DFT results

Compound & System & Functional & Theoretical minimum direct band gap [eV] \\
\hline
monoclinic benzene (C6H6) & external pressure of 1 GPa & HSE06+D3 & 5.330 \\